DFT results

Q: What does r2SCAN+rVV10 give for ZnC4N2S4O8F12 (P21/c)?
A: The highest phonon frequency ω$_{max}$ is 1379 cm-1, the frequency of the highest longitudinal optical (LO) mode at the Γ point is 1379 cm-1, the DOS-weighted average phonon frequency ω$_{av}$ is 534 cm-1, the Θ$_{D}$ from the first moment of the phonon DOS is 1024 K, the largest gap in the phonon spectrum is 208 cm-1 and the energy of zero-point lattice vibrations is 99.3 meV per atom.

Task: estimate the r2SCAN+U result for CsMnF$_{4}$·2H$_{2}$O (#15).
Answer: highest phonon frequency ω$_{max}$ 3521 cm-1, frequency of the highest longitudinal optical (LO) mode at the Γ point 3521 cm-1, DOS-weighted average phonon frequency ω$_{av}$ 750 cm-1, Θ$_{D}$ from the first moment of the phonon DOS 1439 K, largest gap in the phonon spectrum 1723 cm-1 and energy of zero-point lattice vibrations 139.5 meV per atom

Q: What does r2SCAN+rVV10 give for ScP$_{2}$S$_{6}$ (#146)?
A: The highest phonon frequency ω$_{max}$ is 584 cm-1, the DOS-weighted average phonon frequency ω$_{av}$ is 256 cm-1, the Θ$_{D}$ from the first moment of the phonon DOS is 491 K, the largest gap in the phonon spectrum is 116 cm-1, the energy of zero-point lattice vibrations is 47.6 meV per atom and the gravimetric heat capacity at constant volume (298 K) is 0.643 kJ/(kg K).

Task: estimate the r2SCAN+rVV10 result for caesium peroxide (Cs$_{2}$O$_{2}$) (#71).
Answer: highest phonon frequency ω$_{max}$ 828 cm-1, DOS-weighted average phonon frequency ω$_{av}$ 190 cm-1, Θ$_{D}$ from the first moment of the phonon DOS 364 K, largest gap in the phonon spectrum 537 cm-1, energy of zero-point lattice vibrations 35.3 meV per atom and gravimetric heat capacity at constant volume (298 K) 0.302 kJ/(kg K)

Task: estimate the DFT (r2SCAN) result for Sr2TbCu2GaO7 (Ima2, #46).
Answer: highest phonon frequency ω$_{max}$ 706 cm-1, frequency of the highest longitudinal optical (LO) mode at the Γ point 702 cm-1, DOS-weighted average phonon frequency ω$_{av}$ 294 cm-1, Θ$_{D}$ from the first moment of the phonon DOS 565 K, largest gap in the phonon spectrum 0 cm-1 and energy of zero-point lattice vibrations 54.8 meV per atom

Task: estimate the DFT (r2SCAN) result for Cs$_{2}$SnAs$_{2}$O$_{6}$ (#164).
Answer: highest phonon frequency ω$_{max}$ 746 cm-1, DOS-weighted average phonon frequency ω$_{av}$ 302 cm-1, Θ$_{D}$ from the first moment of the phonon DOS 580 K, largest gap in the phonon spectrum 76 cm-1, energy of zero-point lattice vibrations 56.2 meV per atom and gravimetric heat capacity at constant volume (298 K) 0.351 kJ/(kg K)

Q: What does r2SCAN+U give for Cu2FeAlO4 (P-3m1)?
A: The highest phonon frequency ω$_{max}$ is 836 cm-1, the DOS-weighted average phonon frequency ω$_{av}$ is 369 cm-1, the Θ$_{D}$ from the first moment of the phonon DOS is 708 K, the largest gap in the phonon spectrum is 0 cm-1, the energy of zero-point lattice vibrations is 68.7 meV per atom and the gravimetric heat capacity at constant volume (298 K) is 0.547 kJ/(kg K).

Task: estimate the DFT (r2SCAN) result for YMoN3 (Ama2).
Answer: highest phonon frequency ω$_{max}$ 984 cm-1, frequency of the highest longitudinal optical (LO) mode at the Γ point 984 cm-1, DOS-weighted average phonon frequency ω$_{av}$ 385 cm-1, Θ$_{D}$ from the first moment of the phonon DOS 739 K, largest gap in the phonon spectrum 76 cm-1 and energy of zero-point lattice vibrations 71.7 meV per atom

Task: estimate the r2SCAN+rVV10 result for C$_{14}$H$_{12}$CdN$_{8}$S$_{2}$ (#2).
Answer: highest phonon frequency ω$_{max}$ 3194 cm-1, DOS-weighted average phonon frequency ω$_{av}$ 1007 cm-1, Θ$_{D}$ from the first moment of the phonon DOS 1931 K, largest gap in the phonon spectrum 858 cm-1, energy of zero-point lattice vibrations 187.2 meV per atom and gravimetric heat capacity at constant volume (298 K) 0.852 kJ/(kg K)

Q: What does r2SCAN+rVV10 give for GaAlSb2 (I-42d)?
A: The highest phonon frequency ω$_{max}$ is 324 cm-1, the frequency of the highest longitudinal optical (LO) mode at the Γ point is 324 cm-1, the DOS-weighted average phonon frequency ω$_{av}$ is 174 cm-1, the Θ$_{D}$ from the first moment of the phonon DOS is 333 K, the largest gap in the phonon spectrum is 80 cm-1 and the energy of zero-point lattice vibrations is 32.3 meV per atom.

Q: What does r2SCAN+rVV10 give for ordered NbTe$_{0.5}$S$_{1.5}$ (#6) (remark: may be too low, without LO-TO splitting)?
A: The highest phonon frequency ω$_{max}$ is 373 cm-1.

Task: estimate the r2SCAN+rVV10 result for La3ZnO (Imma).
Answer: highest phonon frequency ω$_{max}$ 357 cm-1, DOS-weighted average phonon frequency ω$_{av}$ 139 cm-1, Θ$_{D}$ from the first moment of the phonon DOS 267 K, largest gap in the phonon spectrum 117 cm-1, energy of zero-point lattice vibrations 25.9 meV per atom and gravimetric heat capacity at constant volume (298 K) 0.237 kJ/(kg K)

Task: estimate the DFT (r2SCAN) result for Bi$_{3}$In$_{5}$S$_{12}$ (#12).
Answer: highest phonon frequency ω$_{max}$ 339 cm-1, frequency of the highest longitudinal optical (LO) mode at the Γ point 339 cm-1, DOS-weighted average phonon frequency ω$_{av}$ 174 cm-1, Θ$_{D}$ from the first moment of the phonon DOS 334 K, largest gap in the phonon spectrum 0 cm-1 and energy of zero-point lattice vibrations 32.3 meV per atom

Q: What does r2SCAN+U give for ZnVSiO5 (P-1)?
A: The highest phonon frequency ω$_{max}$ is 1061 cm-1, the frequency of the highest longitudinal optical (LO) mode at the Γ point is 1036 cm-1, the DOS-weighted average phonon frequency ω$_{av}$ is 439 cm-1, the Θ$_{D}$ from the first moment of the phonon DOS is 842 K, the largest gap in the phonon spectrum is 100 cm-1 and the energy of zero-point lattice vibrations is 81.7 meV per atom.

Task: estimate the DFT (r2SCAN) result for trisilver phosphate (Ag$_{3}$PO$_{4}$) (#161).
Answer: highest phonon frequency ω$_{max}$ 1030 cm-1, frequency of the highest longitudinal optical (LO) mode at the Γ point 1030 cm-1, DOS-weighted average phonon frequency ω$_{av}$ 338 cm-1, Θ$_{D}$ from the first moment of the phonon DOS 648 K, largest gap in the phonon spectrum 313 cm-1 and energy of zero-point lattice vibrations 62.8 meV per atom

Task: estimate the DFT (r2SCAN) result for Mg$_{2}$VO$_{3}$(PO$_{4}$) (#8).
Answer: highest phonon frequency ω$_{max}$ 1160 cm-1, frequency of the highest longitudinal optical (LO) mode at the Γ point 1160 cm-1, DOS-weighted average phonon frequency ω$_{av}$ 461 cm-1, Θ$_{D}$ from the first moment of the phonon DOS 884 K, largest gap in the phonon spectrum 158 cm-1 and energy of zero-point lattice vibrations 85.7 meV per atom

Q: What does DFT (r2SCAN) give for InGa2AlO6 (C2/c)?
A: The highest phonon frequency ω$_{max}$ is 817 cm-1, the frequency of the highest longitudinal optical (LO) mode at the Γ point is 817 cm-1, the DOS-weighted average phonon frequency ω$_{av}$ is 400 cm-1, the Θ$_{D}$ from the first moment of the phonon DOS is 766 K, the largest gap in the phonon spectrum is 18 cm-1 and the energy of zero-point lattice vibrations is 74.3 meV per atom.

Task: estimate the DFT (r2SCAN) result for NASICON-type SrZr$_{4}$(PO$_{4}$)$_{6}$.
Answer: highest phonon frequency ω$_{max}$ 1232 cm-1, frequency of the highest longitudinal optical (LO) mode at the Γ point 1232 cm-1, DOS-weighted average phonon frequency ω$_{av}$ 484 cm-1, Θ$_{D}$ from the first moment of the phonon DOS 929 K, largest gap in the phonon spectrum 322 cm-1 and energy of zero-point lattice vibrations 90.1 meV per atom

Q: What does r2SCAN+rVV10 give for cadmium(II) selenide (CdSe) (#186)?
A: The highest phonon frequency ω$_{max}$ is 206 cm-1, the frequency of the highest longitudinal optical (LO) mode at the Γ point is 206 cm-1, the DOS-weighted average phonon frequency ω$_{av}$ is 123 cm-1, the Θ$_{D}$ from the first moment of the phonon DOS is 237 K, the largest gap in the phonon spectrum is 28 cm-1 and the energy of zero-point lattice vibrations is 22.9 meV per atom.
Measurements on CdSe (wurtzite, P63mc) find a zone-centre LO phonon of 211 cm⁻¹ (single crystal, A1) and a Debye temperature of 230 K (80 K).

Q: What does DFT (r2SCAN) give for BaZnF$_{6}$ (#166) (remark: has imaginary modes; may be too low, without LO-TO splitting)?
A: The highest phonon frequency ω$_{max}$ is 529 cm-1.

Task: estimate the DFT (r2SCAN) result for Rh2VSn (I4/mmm).
Answer: highest phonon frequency ω$_{max}$ 257 cm-1, DOS-weighted average phonon frequency ω$_{av}$ 161 cm-1, Θ$_{D}$ from the first moment of the phonon DOS 309 K, largest gap in the phonon spectrum 0 cm-1, energy of zero-point lattice vibrations 29.9 meV per atom and gravimetric heat capacity at constant volume (298 K) 0.252 kJ/(kg K)

Task: estimate the r2SCAN+U result for TaVO$_{4}$ (#13).
Answer: highest phonon frequency ω$_{max}$ 839 cm-1, DOS-weighted average phonon frequency ω$_{av}$ 386 cm-1, Θ$_{D}$ from the first moment of the phonon DOS 740 K, largest gap in the phonon spectrum 0 cm-1, energy of zero-point lattice vibrations 71.7 meV per atom and gravimetric heat capacity at constant volume (298 K) 0.375 kJ/(kg K)

Task: estimate the r2SCAN+rVV10 result for CdSbS2Br (C2/m).
Answer: highest phonon frequency ω$_{max}$ 332 cm-1 and frequency of the highest longitudinal optical (LO) mode at the Γ point 332 cm-1

Task: estimate the DFT (r2SCAN) result for CsCl-type ZrRu.
Answer: highest phonon frequency ω$_{max}$ 282 cm-1, DOS-weighted average phonon frequency ω$_{av}$ 173 cm-1, Θ$_{D}$ from the first moment of the phonon DOS 331 K, largest gap in the phonon spectrum 0 cm-1, energy of zero-point lattice vibrations 32.1 meV per atom and gravimetric heat capacity at constant volume (298 K) 0.244 kJ/(kg K)

Q: What does DFT (r2SCAN) give for Li2AgSbS4 (I-4)?
A: The highest phonon frequency ω$_{max}$ is 405 cm-1, the frequency of the highest longitudinal optical (LO) mode at the Γ point is 405 cm-1, the DOS-weighted average phonon frequency ω$_{av}$ is 219 cm-1, the Θ$_{D}$ from the first moment of the phonon DOS is 420 K, the largest gap in the phonon spectrum is 54 cm-1 and the energy of zero-point lattice vibrations is 40.7 meV per atom.

Q: What does DFT (r2SCAN) give for K$_{2}$Nd$_{2}$IrO$_{7}$ (#167)?
A: The highest phonon frequency ω$_{max}$ is 705 cm-1, the DOS-weighted average phonon frequency ω$_{av}$ is 293 cm-1, the Θ$_{D}$ from the first moment of the phonon DOS is 563 K, the largest gap in the phonon spectrum is 54 cm-1, the energy of zero-point lattice vibrations is 54.6 meV per atom and the gravimetric heat capacity at constant volume (298 K) is 0.366 kJ/(kg K).

Task: estimate the r2SCAN+U result for Ca$_{4}$MnF$_{10}$ (#166).
Answer: highest phonon frequency ω$_{max}$ 469 cm-1, frequency of the highest longitudinal optical (LO) mode at the Γ point 468 cm-1, DOS-weighted average phonon frequency ω$_{av}$ 255 cm-1, Θ$_{D}$ from the first moment of the phonon DOS 489 K, largest gap in the phonon spectrum 0 cm-1 and energy of zero-point lattice vibrations 47.4 meV per atom

Q: What does DFT (r2SCAN) give for CaIn$_{2}$P$_{2}$ (#194)?
A: The highest phonon frequency ω$_{max}$ is 328 cm-1, the frequency of the highest longitudinal optical (LO) mode at the Γ point is 328 cm-1, the DOS-weighted average phonon frequency ω$_{av}$ is 181 cm-1, the Θ$_{D}$ from the first moment of the phonon DOS is 347 K, the largest gap in the phonon spectrum is 0 cm-1 and the energy of zero-point lattice vibrations is 33.6 meV per atom.

Task: estimate the DFT (r2SCAN) result for Ba4Ta2O9 (P63/m).
Answer: highest phonon frequency ω$_{max}$ 803 cm-1, DOS-weighted average phonon frequency ω$_{av}$ 282 cm-1, Θ$_{D}$ from the first moment of the phonon DOS 540 K, largest gap in the phonon spectrum 40 cm-1, energy of zero-point lattice vibrations 52.4 meV per atom and gravimetric heat capacity at constant volume (298 K) 0.293 kJ/(kg K)

Task: estimate the r2SCAN+rVV10 result for Dy(OH)$_{2}$Cl (#11).
Answer: highest phonon frequency ω$_{max}$ 3729 cm-1, frequency of the highest longitudinal optical (LO) mode at the Γ point 3729 cm-1, DOS-weighted average phonon frequency ω$_{av}$ 742 cm-1, Θ$_{D}$ from the first moment of the phonon DOS 1424 K, largest gap in the phonon spectrum 2834 cm-1 and energy of zero-point lattice vibrations 138.0 meV per atom

Q: What does r2SCAN+U give for Sr$_{4}$MnTiO$_{8}$ (#65)?
A: The highest phonon frequency ω$_{max}$ is 803 cm-1, the DOS-weighted average phonon frequency ω$_{av}$ is 313 cm-1, the Θ$_{D}$ from the first moment of the phonon DOS is 601 K, the largest gap in the phonon spectrum is 0 cm-1, the energy of zero-point lattice vibrations is 58.3 meV per atom and the gravimetric heat capacity at constant volume (298 K) is 0.486 kJ/(kg K).

Q: What does r2SCAN+rVV10 give for Ag$_{2}$HgGeTeS$_{3}$ (#8) (remark: may be too low, without LO-TO splitting)?
A: The highest phonon frequency ω$_{max}$ is 384 cm-1.